Calculated properties

With r²SCAN, we obtain for Au migration by the interstitial mechanism in BN (F-43m) (path: the lowest for long-range travel, charge -1) (remark: not checked against measurements) a lowest eigenvalue of the saddle-point elastic dipole tensor relative to the orientation-averaged ground state (positive for lattice expansion) of -11.6 eV, an intermediate principal value of the saddle-point elastic dipole tensor relative to the orientation-averaged ground state (positive = expansive) of 5.7 eV and a maximum eigenvalue of the elastic dipole difference P_saddle − ⟨P_gs⟩, with ⟨ ⟩ the average over orientations (positive = expansive) of 26.2 eV. With PBEsol at r2SCAN's lattice, we obtain for Mg on Hf's site next to N on O's site in HfO2 (Pca21) (charge +3, at a 3-fold site of O, C1 symmetry, local vibrational mode: the 2nd highest of 3, an asymmetric O-N-O stretch) (remark: its lab check passed, but had no case like this) a harmonic wavenumber ν̃ of 1232 cm⁻¹. With r2SCAN on r2SCAN+rVV10 geometries, we obtain for a surface Zn atom (bonded to 3 S, and to Cl and Hf of the adsorbate; 0.5 Å below the adsorbate-free surface's top heavy atom) beside intact adsorbed HfCl4 on bare zinc-blende ZnS(110) (coverage = 0.82/nm2) a ground-state Bader charge of Zn of 0.94 e and a Q_Bader of Zn (final state, incl. core-hole charge) of 1.44 e. Calculations on rutile TiO2 with 1 Pb for Ti and 2 F for O in 16 formula units (lowest arrangement found, stress-free, space group C2, the ideal rutile cell's axes a ≤ b, single domain at 0 K and fixed strain) with GGA-PBEsol (remark: the same calculation in r2SCAN+rVV10 missed its lab check; the rutile cell can't hold a distortion that may lower it; a very soft mode makes the permittivity uncertain along one axis; the cell is polar, so this may be a frozen ferroelectric's response; the gap is narrow, which makes responses unsure; undoped rutile TiO2 comes out much too soft) yield a minimum principal static relative permittivity of 60.7, a middle eigenvalue of the static dielectric tensor of 263 and an ε_static (largest eigenvalue) of 364. With GGA-PBEsol, we obtain for the band of the rock of CH3 bonded to O (4 modes per cell) at the reacting site after the step O-Hf(OMe)3* → O-HfH(OMe)2* + H2C=O (earlier: Hf(OMe)4 monomer binds at O-H and loses OMe as MeOH) on α-cristobalite SiO2(101) with 4.9 single silanols per nm² (1.6 nm² cell) (remark: not checked against measurements; another conformer than in r2SCAN+rVV10; the product may have lower forms) an absolute IR intensity A per cell (E-field perpendicular to the surface) of 5.4 km/mol. Calculations on an ordered monolayer of the carboxylic acid C5H10O2 (R-COOH → RCOO* + ½ H2, R = butyl) on bare CoSi2(111), ending in a Si-Co-Si trilayer (2-molecule cell, 3.28 molecules/nm²) with r2SCAN+rVV10 on rev-vdW-DF2 geometries (remark: this kind of calculation missed its lab check; such changes were mostly too negative) yield a change in work function after coating (Δφ) of -2.36 eV. With DD-r2SCAN, we obtain for a Co-on-La substitution (CoLa) in hexagonal La2O3 (P-3m1, No. 164) (spin-polarized, total moment 4 μB at charge state 0 and 3 μB at charge state -1) (remark: such values missed their lab check) an E_rel (q = 0, from the q = -1 geometry) of 1.34 eV, a S_HR in charge state 0, from the geometry of charge state -1 of 29, a ħΩ (charge 0, 0/-1 configuration coordinate) of 43 meV, an E_rel (q = -1, from the q = 0 geometry) of 1.32 eV, a S_HR in charge state -1, from the geometry of charge state 0 of 32 and a ħΩ (charge -1, 0/-1 configuration coordinate) of 38 meV. With r²SCAN, we obtain for vacancy-mediated Nb diffusion in Mo3Si (Pm-3n, No. 223) (Mo-site substitutional–vacancy pair, vacancy also on the Mo site) (remark: this method missed its lab check) an extrinsic diffusion activation energy (fixed vacancy concentration) of 3.30 eV. Calculations on a free-standing HfO2 slab (parent phase: monoclinic P21/c, orientation: (111), cation layers: 6) (bare slab, 2 Al_Hf + 1 V_O per 49 Å² cell, Al in the 2nd cation layer) with r2SCAN+rVV10 (remark: not checked against measurements) yield a dissolution energy of α-Al₂O₃ in the host, with monoclinic HfO2 expelled of 1.155 eV per Al and a Δ(E_vac,near − E_vac,far) on doping (faces near to and far from the dopants) of -0.18 eV. With optB88-vdW//rev-vdW-DF2, we obtain for TaBr5 adsorbed on Cl-precovered (7.9 nm⁻²) Si-terminated TaSi2(10-12) (periodic surface cell of 1.53 square nanometres) (remark: the same calculation in rev-vdW-DF2 missed its lab check on clean surfaces; the surface itself rearranges; the layer rearranges into a lower form than its reference; an adsorbed state may be short-lived; may include a further rebuilding of the surface; the clean surface was searched harder than the layer; it binds differently on the clean surface) a coverage-induced change in adsorption energy from the clean surface (positive if weaker) of 1.34 eV. With PBE0-D3(BJ)//ωB97X-D3(BJ), we obtain for gaseous Co(acac)(C2H4)⁻ (doublet, anion of: (acetylacetonato)(ethylene)cobalt) an electronic energy difference E(quartet) − E(doublet) of 0.12 eV. With LAK on r2SCAN geometries, we obtain for an O atom (bonded to 2 In and 1 Ga at 1.82 to 2.14 Å) in indium gallium oxide (amorphous, 3 In per 1 Ga) (undefected host, quenched structure no. 5) (remark: such values missed their lab check; a learned potential made the glass) a ¹⁷O QCC (C_Q) of 3.58 MHz. Calculations on the first transition state for acid hydrolysis with H3O⁺ of the Si-O bond between SiF3 and OSiH3 in a SiO2 cluster model, in water (no further explicit waters, etchant at 1 mol/L, associative path; at this point: Si-O forms and H transfer) with B3LYP-D4/C-PCM yield a distance between the central Si and the leaving O of 1.689 angstrom, a magnitude of the imaginary vibrational frequency of 157 cm⁻¹, a Si···O distance for the bond being formed of 2.452 angstrom and a bond angle between the attacking and departing groups of 68 degrees. Calculations on diffusion of the Si vacancy along the coincidence interface of B20 CoSi(001) with N-terminated TiN(111) (coincidence-site match of 6:15 surface cells, θ = 0°, TiN strain 1.5%, -2.4%) with RPBE (remark: the same calculation in r2SCAN missed its lab check; an idealized interface; not relaxed in its magnetic state; the interface was relaxed in a higher electronic state) yield a defect segregation energy with respect to bulk CoSi (negative = bound) of -0.95 eV. Calculations on W at the Σ13 symmetric tilt grain boundary of fcc Cu with boundary plane (431) and tilt axis [-111] (solute on the Cu site 1.6 Å away from the interface plane, boundary area of 0.98 nm² per solute atom) with r²SCAN (remark: this method missed its lab check) yield an E_seg vs. substitutional solute in bulk Cu (E_seg < 0: segregation favored) of -0.32 eV. Calculations on a Ga atom (bonded to 5 O at 1.87 to 1.97 Å) in amorphous Ga2O3 (undefected host, quenched structure no. 8) with LAK on r2SCAN geometries (remark: such values missed their lab check; a learned potential made the glass) yield a C_Q(⁷¹Ga) of -10.7 MHz. With DD-r2SCAN, we obtain for a Ga-site vacancy complexed with a N-on-As substitution (VGa–NAs) in GaAs (ground-state configuration in each charge state) (remark: the spin is unsure) a lowest principal value of the elastic dipole tensor for q = -1, E_F = E_VBM (positive = expansive) of -19.2 eV, an intermediate principal value of the elastic dipole tensor (positive = expansive) for charge state -1, Fermi level at the VBM of -19.2 eV and a highest principal component of the elastic dipole tensor, P_max (charge state -1, Fermi level at the valence band maximum, positive for expansion of the host) of -3.9 eV. Calculations on an F atom (bonded to C, and to Ti of the surface) of intact adsorbed CHF3 on bare anatase TiO2(101) (coverage 0.86 per nm²) with r2SCAN ΔSCF on r2SCAN+rVV10 geometries (remark: not checked against measurements) yield a F 1s BE shift (reference: F attached to C in CHF3 vapor) of -1.17 eV, an initial-state term of ΔE_B(F 1s) relative to F attached to C in CHF3 gas of 0.67 eV and a final-state component ΔE_final of the F 1s shift from F bonded to C in CHF3 gas of -1.84 eV. Calculations on a F-on-Se substitution (FSe) in rhombohedral Bi2Se3 (Wyckoff 6c, CN = 3 (Bi), d_avg = 2.85 Å) with HSE06 + a hydrogenic model with r2SCAN's band mass (remark: spin-orbit coupling matters here, and is left out; this method missed its lab check) yield a donor level (+/0) above E_v of 0.84 eV and a donor level (+/0) below E_c of 0.00 eV. With HSE06 ΔSCF on r2SCAN geometries, we obtain for substitutional Te complexed with substitutional Sn (TeSi–SnSi) in Si (charge 0, atom: Sn with 3 Si at 2.51 to 2.52 Å and 1 Te at 2.85 Å, part of the defect) (remark: such values missed their lab check, which had only other elements; one k-point can split like atoms by about 0.3 eV; less sure, as charge may have moved towards the hole) a Sn 3d XPS chemical shift vs. Sn on the Si site (q = 0) of 0.25 eV. With PBEsol on HSE06 geometries, we obtain for an Ag-on-Zr substitution (AgZr) in monoclinic ZrO2 (charge +2, spin 1/2, about C1 symmetry, nucleus: O with 3 Zr at 2.07 to 2.13 Å, 2.67 Å from the atom with the most spin) (remark: a lower, rearranged state exists) a ¹⁷O isotropic hyperfine coupling constant of -6.01 MHz, an anisotropic part b of the ¹⁷O hyperfine interaction (A∥ = a_iso + 2b) of -15.8 MHz and a site spin magnetisation (Voronoi-cell integration) of 0.102 electrons. With ωB97M-V/SMD//B3LYP-D4, we obtain for the aqueous-phase oxidation of Si(SiH3)(OH)2-SiH3 (a model cluster for silicon) by HO2⁻ at the Si-Si bond (explicit solvation by 2 extra waters, 1 molar etchant, oxidation in more than one elementary step) (remark: this method missed its lab check) a free energy of the pre-reaction complex with respect to the isolated reactants at 25 °C of -3.5 kJ/mol, a first transition-state free energy referenced to the reactants at infinite separation (silicon–oxygen bond formation, 25 °C) of 14.4 kJ/mol, a relative Gibbs energy of the intermediate adduct (25 °C, separated reactants taken as zero) of -0.9 kJ/mol, a Gibbs free energy of TS2 (Si–O formation, Si–Si and O–O cleavage, H transfer) relative to the separated reactants at 25 °C of 12.1 kJ/mol and a G(product complex) − G(separated reactants) at 25 °C of -553.5 kJ/mol. With PBEsol ΔSCF on r2SCAN+rVV10 geometries, we obtain for a Ti atom (bonded to 4 O, and to Ir of the surface) of intact adsorbed Ti(OMe)4 on clean Ir(111) (coverage = 0.98/nm2) (remark: not checked against measurements; less sure for a transition metal in a compound) a core-level Ti 2p3/2 binding-energy shift (relative to Ti bonded to 4 O in gaseous Ti(OMe)4, after adding the adsorbate-free surface's work function) of -1.32 eV. Calculations on F⁻-induced V–O bond scission in the V2O5 model cluster VO(OH)2-OVO(OH)2 in water (3 additional explicit H₂O, etchant at 1 mol L⁻¹, path starting with binding of the new group at the metal center) with ωB97M-V/SMD//B3LYP-D4 (remark: this method missed its lab check; a structure keeps a stray imaginary mode; includes the metal's uptake of water; the metal may hold too few waters; forms with a further bridge, which can be much lower, were left out) yield an electronic energy of the reactant complex relative to the isolated reactants of -78.0 kJ/mol. Calculations on a Zn atom (bonded to 4 O at 1.95 to 2.00 Å) (the lower in coupling of 2 such) in indium zinc oxide (amorphous, 1 In per 3 Zn) (undefected host, quenched structure no. 7) with r2SCAN with semicore states (remark: such values missed their lab check; a learned potential made the glass) yield a C_Q(⁶⁷Zn) of -6.8 MHz. With HSE, we obtain for an O vacancy with added F near the interface of amorphous Al2O3 on β-Ga2O3(-201) (6.0 Å into the β-Ga2O3 from interface 1) (remark: one site in one model; not checked against measurements) a binding energy (positive if bound) relative to interstitial F 4.5 Å into the β-Ga2O3 (Fermi level at the VBM of β-Ga2O3) of 4.36 eV, a binding energy (positive if bound) relative to interstitial F 4.5 Å into the β-Ga2O3 (Fermi level at mid-gap of β-Ga2O3) of 4.36 eV and a binding energy (positive if bound) relative to interstitial F 4.5 Å into the β-Ga2O3 (Fermi level at the CBM of β-Ga2O3) of 2.41 eV. Calculations on In at the coincidence-site interface joining Mo(110) to TiN(001) (Γ = 1/0.84 atoms/nm², 12:10 interface supercell, twisted by 26.2°, TiN lattice strained -1.9% and -4.1%) with r²SCAN (remark: this method missed its lab check; an idealized interface, with no sites tried inside the TiN; the fracture surfaces are metastable) yield a Rice-Wang ΔW_sep per solute, solute retained on the cleaved TiN surface (< 0 embrittling) of 0.52 eV and an areal change in work of separation caused by the solute (negative if embrittling), solute on the TiN fracture surface of 0.10 J m-2. With r2SCAN on r2SCAN+rVV10 geometries, we obtain for a Cl atom (in Cl3Si; bonded to Si; one of 2 alike) of reacted SiCl4 (split into Cl3Si (on Ga and N) and Cl (on Ga)) on bare, unpassivated (10-10) GaN (coverage = 1.01/nm2) (remark: other products may be lower) a ground-state Bader charge of Cl of -0.73 e, a Q_Bader of Cl (final state, incl. core-hole charge) of 0.02 e and an adsorbate Bader electron gain in the core-hole state (overstates charge transfer) of 0.19. Calculations on a Ga atom (bonded to 3 O; to 4 O without the defect; 1.77 Å from the defect) at an O vacancy (charge 0; the missing O was bonded to 3 Ga; nearest metals Ga at 1.5 Å, Ga at 1.8 Å, Ga at 2.4 Å, Zn at 3.2 Å and Ga at 3.5 Å) in gallium zinc oxide (amorphous, 5 Ga per 1 Zn) with r²SCAN (remark: such values missed their lab check; a learned potential made the glass) yield a C_Q(⁷¹Ga) of 16.1 MHz and an electric-field-gradient (EFG) asymmetry η of 0.87. Calculations on gaseous GeMe (name: methylgermanium) with binary-encounter-Bethe (BEB) theory on G0W0 levels//ωB97X-D3(BJ) (remark: not checked against measurements) yield an electron-impact ionization rate constant (Maxwellian EEDF, T_e = 2 eV) of 9.5e-16 m³/s, an electron-impact ionization rate constant (Maxwellian EEDF, T_e = 3 eV) of 4.6e-15 m³/s, an electron-impact ionization rate constant (Maxwellian EEDF, T_e = 5 eV) of 2e-14 m³/s and an electron-impact ionization rate constant (Maxwellian EEDF, T_e = 10 eV) of 7.5e-14 m³/s. With B3LYP-D4/C-PCM, we obtain for the 1st TS for Si-Ge cleavage with HF2⁻(aq) as the etching species and the Si(OH)3-Ge(GeH3)3 cluster standing in for SiGe (3 further explicit waters, etchant at 1 mol/L, associative path; at this point: Si-F forms) a distance between the central Si and the leaving Ge of 2.379 angstrom, a magnitude of the imaginary vibrational frequency of 163 cm⁻¹, a Si···F distance for the bond being formed of 2.307 angstrom and a bond angle between the attacking and departing groups of 79 degrees. Calculations on a C atom (in C4H13N2Si; bonded to 3 H and N; one of 4 alike) of the adsorbed product of the step SiH(NMe2)3 → SiH(NMe2)2* + NMe2* on clean wz-ZnO(10-10) surface (coverage = 0.75/nm2) with r2SCAN on r2SCAN+rVV10 geometries (remark: the product may have lower forms) yield a ground-state Bader charge of C of 0.35 e, a Q_Bader of C (final state, incl. core-hole charge) of -0.78 e, an adsorbate Bader electron gain in the core-hole state (overstates charge transfer) of 0.14 and a difference between the highest and lowest initial-state C 1s shifts of like atoms of 0.49 eV.